{"formula": "Ag6Sn5", "sg": "C2/m, No. 12", "case": "point defect V_Ag (q = 0) (12-fold site), 33 atoms/cell", "xc": "TM", "density of states within about 0.4 eV of the Fermi level [states/eV per atom]": 0.370}
{"formula": "Hf2PdCu", "sg": "P4/mmm, No. 123", "case": "point defect Mo_Hf, substituted fraction x = 1/16", "xc": "GAM", "density of states within about 0.4 eV of the Fermi level [states/eV per atom]": 0.887}